Calculated properties

interstitial S at the asymmetric 52.2° grain boundary (3 -4 0)/(2 -11 10) (Σ75) in fcc Cu, site ranked 1 of 62 from the most stable by a learned potential, 1.04 solute atoms per nm² / PBEsol + Landauer transport (remark: the same calculation in r2SCAN missed its lab check on pure metals' clean boundaries; the solute changed the boundary's structure) / specific resistance added to the clean boundary's: 0.106 fΩ m² / specific resistance: 0.301 fΩ m² / mean electron reflection probability: 26.0 % / Landauer conductance per area: 0.8647 ×10¹⁵ S/m²
Ir3Si (space group I4/mcm, No. 140), r²SCAN geometry / r2SCAN + spin-orbit coupling / product ρλ of resistivity and mean free path (constant mean free path, along a): 22.7 ×10⁻¹⁶ Ω m² / product ρλ of resistivity and mean free path (constant mean free path, along c): 20.6 ×10⁻¹⁶ Ω m² / product ρλ of resistivity and mean free path (constant mean free path, from the conductivity's mean over directions): 22.0 ×10⁻¹⁶ Ω m²
Mo(110) (clean surface), adsorbed product of the step ZnEt2 → ZnEt* + Et*, θ = 0.89 nm⁻² / r2SCAN on r2SCAN+rVV10 geometries (remark: the product may have lower forms) / work function with the adsorbate: 4.21 eV
free-standing Hf0.5Zr0.5O2 slab (parent phase: antipolar orthorhombic Pbca, orientation: (100), cation layers: 6), indices for lattice parameters 10.0, 5.2 and 5.1 Å, cation planes alternately Hf and Zr, ε_biaxial = +1.5%, pristine surfaces / r2SCAN+rVV10 (remark: not checked against measurements) / mean cation Bader charge in cation layer 1 (counted from the surface, mean of both faces): 2.58 e / mean cation Bader charge in cation layer 2 (counted from the surface, mean of both faces): 2.66 e / mean cation Bader charge in cation layer 3 (counted from the surface, mean of both faces): 2.67 e
strontium-doped monoclinic HfO2 (P21/c) with a dopant cation fraction of 6.25%, compensating oxygen vacancies at a site fraction of 3.12% and the dopants filling neighboring cation planes one by one along the polar phase's c direction, variable-cell relaxation to zero stress, Hf30Sr2O62 supercell / HSE (remark: not checked against measurements) / mean optical permittivity: 4.17
polar orthorhombic Hf0.5Zr0.5O2 containing Si on 6.25% of cation sites and uncompensated V_O on 1.56% of O sites, σ = 0, Hf15Zr15Si2O63 SQS (one configuration), monodomain, direction 1 = longest axis, direction 3 = +P defined from the fluorite structure / LDA (remark: not checked against measurements) / piezoelectric constant e33: -1.43 C/m² / piezoelectric constant e31: -1.02 C/m² / piezoelectric constant e32: -1.28 C/m² / piezoelectric constant e15: -0.16 C/m² / piezoelectric constant e24: 0.87 C/m²
surface reaction BF_ads + H_ads → HF_ads + B_ads on Rh(211) / optB88-vdW//rev-vdW-DF2 (remark: not checked against measurements) / reaction energy (each species adsorbed separately): 1.51 eV
the reaction Ir(acac)2* + H* → Ir(acac)* + Hacac* on Al/Ir-terminated IrAl(110), Hacac: acetylacetone (enol), acac: acetylacetonate / harmonic transition-state theory on rev-vdW-DF2 (remark: this method missed its lab check on barriers; the barrier may be far too high, as the path may not begin at the reactant's lowest pose; DFT didn't follow the whole path) / log10 of the forward rate constant in s⁻¹ (200 °C, per site at unit coverages): -11.5 / log10 of the forward rate constant in s⁻¹ (300 °C, per site at unit coverages): -7.1 / log10 of the forward rate constant in s⁻¹ (400 °C, per site at unit coverages): -4.0 / log10 of the backward rate constant in s⁻¹ (300 °C, per site at unit coverages): -4.5